With r²SCAN+rVV10, we obtain for antipolar orthorhombic (Pbca) ZrO2 with Al on 12.5% of the cation sites and compensating vacancies on 3.12% of the O sites, with the dopants clustered on neighbouring sites (unstrained Zr28Al4O62 supercell) a mean Bader charge of Al of 2.59 e, a mean Bader charge of Zr of 2.68 e and a mean Bader charge of O of -1.38 e.